crystal; symmetry; system; method; remark; result; measured
RbCrSe2O8; P-3; spins up-up-down; PBEsol+U; -; "highest spin moment of any atom 2.441 Bohr magnetons; relative energy (ferromagnetic start = 0) -0.329 meV per Cr atom"; -
Na2InFeO4; P2/m; -; HSE; -; highest spin moment of any atom 4.214 Bohr magnetons; -
CdNiO2; Pmmm; -; GGA-PBEsol; -; highest spin moment of any atom 1.397 Bohr magnetons; -
CoCl2; Fm-3m; -; optB88-vdW; not the ground state; "highest spin moment of any atom 2.470 Bohr magnetons; relative energy vs. the R-3m polymorph 328.7 meV atom⁻¹"; CoCl2 (rhombohedral, R-3m): ordered moment 3.1 μB (for Co, neutron diffraction)
GdKS2; R-3m; -; r²SCAN; -; highest spin moment of any atom 6.767 Bohr magnetons; -
C14H12CoN2O10; P-1; -; rVV10; -; highest spin moment of any atom 2.591 Bohr magnetons; -
Ba3NiO4; R-3c; -; HSE12s; -; highest spin moment of any atom 1.594 Bohr magnetons; -
half-Heusler VCoSb; -; uudd state; rVV10; -; "highest spin moment of any atom 1.023 Bohr magnetons; energy relative to the ferromagnetically initialized solution 40.22 meV per V atom"; -
Fe3GaZn2; P4/mmm; -; HSE; -; highest spin moment of any atom 3.150 Bohr magnetons; -
Rb5RhSeO2; P4/mmm; -; LDA; -; highest spin moment of any atom 1.260 Bohr magnetons; -
LiMgFeO3; Imm2; -1.5% [001] uniaxial strain; HSE; -; highest spin moment of any atom 4.162 Bohr magnetons; -
RbCuMnTe2; I-4m2; -; HSE; -; highest spin moment of any atom 4.449 Bohr magnetons; -
BaVAs2O8; C2/m; +1% biaxial strain in the (001) plane; HSE; -; highest spin moment of any atom 0.985 Bohr magnetons; -
antifluorite K2ReCl6; Fm-3m; -1.5% uniaxial strain along [001]; GGA-PBEsol; not the ground state; "highest spin moment of any atom 2.292 Bohr magnetons; elastic strain energy 0.363 meV atom⁻¹; uniaxial stress σ (positive in tension) -0.241 GPa"; unstrained K2ReCl6 (Fm-3m): ordered moment 2.6 μB (for Re, 4.2 K)
KRuO3; P21/c; (001) in-plane biaxial strain of +1%; vdW-DF; doubtful: the k-mesh, or the interpolation on it, may be too coarse; highest spin moment of any atom 0.149 Bohr magnetons; -
Sr2CoZnO2S2; P3m1; -; B3PW91; -; "highest spin moment of any atom 2.554 Bohr magnetons; median of the energy distribution of optical transitions 9.721 eV"; -